At the QSGW with the vertex level, ordered Ge₀.₅Si₀.₅HCl₃ (P3, #143) shows a band gap by QSGW with the vertex of 8.72 eV and a least direct gap by QSGW with the vertex of 8.72 eV.